Computed values

crystal	case	functional	remark	result
a-InGaO (In:Ga = 3:1)	O atom (bonded to 2 In and 2 Ga; 2.63 Å from the defect) at interstitial H (charge -1; as a hydroxyl; nearest metals In at 2.6 Å, In at 2.6 Å, In at 2.7 Å, Ga at 2.8 Å and Ga at 2.9 Å)	LAK on r²SCAN geometries	such values missed their lab check; a learned potential made the glass; it may ionize in a larger cell; metals trap two of the electrons, and in HSE06 such forms are almost never as stable as charge +1	¹⁷O quadrupolar coupling constant C_Q -2.66 MHz
amorphous MgSiO3	one H2 molecule, at one cell's bottleneck, in a ring of 1 Mg, 4 Si and 5 O atoms, centred 1.74 Å from the nearest atom of the undisturbed glass, closest contact H to O 2.10 Å	PBE0-D3(BJ) on r²SCAN+rVV10 geometries	not checked against measurements; a learned potential made the glass	Ea for permeation (highest transition state on the easiest route through the glass vs. the free gas) 1.26 eV; Ea for diffusion (highest transition state on the easiest route through the glass vs. the most stable site) 1.42 eV
gaseous HfCp(OMe)2⁻	singlet, anion of: (cyclopentadienyl)dimethoxohafnium	ωB97X-D3(BJ)	more diffuse functions might bind the anion more; the ion is at best metastable	smallest hafnium–carbon internuclear separation (central atom to ligand) 2.444 Å; longest center-to-ligand Hf–C distance 2.607 Å; Hf–O interatomic distance (central atom to ligand) 1.968 Å; lowest value of ∠Cp_cent–Hf–O 115 °; greatest angle between the Hf–Cp and Hf–O vectors 130 °; bond angle ∠(O–Hf–O) 115 °
interstitial H near the interfaces of the Hf₀.₅Zr₀.₅O₂/SiO₂/Si(001) structure	0.3 Å into the amorphous SiO2 from interface 4, the lower (001) face of Si against SiO2, bonded to 1 O at charge +1, bonded to 1 Si at charge -1	r²SCAN	one site in one model; its depth differs with its charge; the same calculation in HSE06 missed its lab check	trap energy ET − EV for the +1/-1 transition, referenced to the Si valence band 0.18 eV
SiCl₂(a) → SiCl(a) + Cl(a) on the Mo(110) surface with a preadsorbed silicon density of 14.3 atoms/nm²	supercell area of 1.12 nm²	harmonic transition-state theory on optB88-vdW//rev-vdW-DF2	the same calculation in rev-vdW-DF2 missed its lab check on clean surfaces' barriers; the surface itself rearranges; the layer rearranges into a higher form than its reference, and a lower one may exist	log10(kf/s⁻¹) at 200 °C 4.7; log10(kf/s⁻¹) at 300 °C 6.1; log10(kf/s⁻¹) at 400 °C 7.1
wurtzite BeO with Zn on 4.17% of the cation sites	stress-free, one quasi-random Be46Zn2O48 cell, single domain	r²SCAN+rVV10	not checked against measurements	piezoelectric charge constant d33 0.9 pm/V; piezoelectric charge constant d31 -0.5 pm/V; piezoelectric charge constant d15 -0.6 pm/V; effective piezoelectric coefficient d33,f of a clamped film along c 0.71 pm/V
gaseous Y(OH)	name: hydroxoyttrium	B2GP-PLYP-D3(BJ)//ωB97X-D3(BJ)	not checked against measurements	VIE 6.13 eV; adiabatic ionization energy (AIE) 6.10 eV
wurtzite Al0.83Sc0.17N with In on 8.33% of the cation sites	stress-free, one quasi-random Al36Sc8In4N48 cell	r²SCAN	-	clamped static relative permittivity perpendicular to the c axis 8.96; ε∥(0) for E ∥ c at fixed strain 11.18
free pair of neutral hydrogen and xenon atoms	lowest electronic state found, head-on collision, vs. center-of-mass energy	scalar-relativistic LDA	not checked against measurements	distance of closest approach r0 at E = 1 eV 1.705 Å; distance of closest approach r0 at E = 3 eV 1.413 Å; distance of closest approach r0 at E = 10 eV 1.099 Å; distance of closest approach r0 at E = 30 eV 0.833 Å; distance of closest approach r0 at E = 100 eV 0.566 Å; distance of closest approach r0 at E = 300 eV 0.368 Å
reaction SiCH3* → CH3* + Si* on Si-terminated PtSi(011) (axes b < a < c)	-	optB88-vdW//rev-vdW-DF2	the same calculation in rev-vdW-DF2 missed its lab check	Ea from the adsorbed reactant 1.46 eV
α-aluminum fluoride	H at the F position (H_F)	HSE	the host's gap may be too narrow	(0/+2) defect level above the top of the valence band 4.47 eV; (0/+2) defect level below the bottom of the conduction band 6.07 eV
low-density a-InGaZnO₄ model with ρ = 4.75 g·cm⁻³	random O atom, no defects introduced	LAK with a full core hole on r²SCAN geometries	such values missed their lab check; a learned potential made the glass	mean O K-edge leading-edge position at 0.25 Mb for the 4 sites with 1 In and 2 Ga in the first coordination shell (1 eV broadening, calibrated to the experimental ZnO peak position) 532.33 eV; site-averaged O K-edge XANES onset energy (8 sites with 1 In, 1 Ga, and 1 Zn nearest neighbors, 0.25 Mb cross-section criterion, 1 eV broadening, energy scale aligned with the measured ZnO peak) 531.60 eV; mean O K-edge leading-edge position at 0.25 Mb for the 3 sites with 1 In and 2 Zn in the first coordination shell (1 eV broadening, calibrated to the experimental ZnO peak position) 531.36 eV; intensity-weighted mean energy of O K-edge absorption in the 528–548 eV range, averaged over 32 sites, with spectra broadened by 1 eV and calibrated to the measured peak of ZnO 538.45 eV; lowest O K-edge XAS centroid among 32 sites (528–548 eV window, 1 eV broadening, aligned to the experimental peak of ZnO) 537.98 eV; highest O K-edge XAS centroid among 32 sites (528–548 eV window, 1 eV broadening, aligned to the experimental peak of ZnO) 538.79 eV
Zn₂SiO₄ with an amorphous structure	reaction Si-O + HF → Si-F + H-O of one molecule with one Si-O bond, attack at Si with 4 O nearest neighbors, breaking a typical 1.63 Å bond to O, which has 1 Si and 2 Zn neighbors and bond angles of 122° and 129° with that bond	transition-state theory on r²SCAN+rVV10	not checked against measurements; a learned potential made the glass; other bonds change too; the search is unsure in glasses with a metal; rough, as the saddle's unstable mode wasn't resolved; a higher saddle may lie on the way; no tunnelling or back reaction	lg r at 400 °C (reaction frequency r per bond in s⁻¹, gas uptake equilibrated at 1 bar) -5.1; lg r at 900 °C (reaction frequency r per bond in s⁻¹, gas uptake equilibrated at 1 bar) -0.8
clean Si(111)-2×2 adatom surface	reaction SiH2Cl2(g) → SiH2Cl* + Cl* (dissociative adsorption; SiH2Cl goes to the Si rest atom and Cl to the Si adatom) at an adatom and the nearest rest atom (bare Si and bare Si), 1.54 nm² supercell	transition-state theory on HSE06-D3(BJ)//r²SCAN+rVV10	r2SCAN+rVV10 missed its lab check on barriers	base-10 logarithm of the rate constant (s⁻¹) at 800 °C, with the adsorbed state as the initial state 10.4; base-10 logarithm of the rate constant (s⁻¹) at 1000 °C, with the adsorbed state as the initial state 10.6
amorphous Si₃N₄, surface groups: 4.3 NH₂/nm² + 4.3 NH/nm²	reaction N-H* + Si(nPr)Cl3 → N-Si(nPr)Cl2* + HCl (Si(nPr)Cl3 = trichloro(propyl)silane), 1.16 nm² supercell, gas pressure 10 Pa	transition-state theory on rev-vdW-DF2//r²SCAN+rVV10	this method missed its lab check on sticking probabilities; its edge-sharing tetrahedra may be unusually reactive; one patch of a glass that a learned potential made; the slab has a lower form	activation energy for reaction out of the adsorbed state from the Arrhenius equation at 250 °C 0.52 eV; common logarithm of the forward reaction rate coefficient (per second, from the adsorbed state) at 250 °C 5.5; log kb (base 10, backward reaction, s⁻¹) at 250 °C 8.9; log10 of the reaction probability at 250 °C -7.2
TiCl₄ on the unhydroxylated, clean rutile SnO₂(110) slab	undissociated, 0.78 molecules/nm²	r²SCAN+rVV10	partly dissociated, with a bond stretched by over 18%; at best metastable, as a reacted form is lower in r2SCAN+rVV10	shortest Cl_ads–Sn_surf bond distance 2.47 Å; shortest Ti_ads–O_surf bond distance 2.04 Å; largest change in Ti-Cl bond length on adsorption 0.447 Å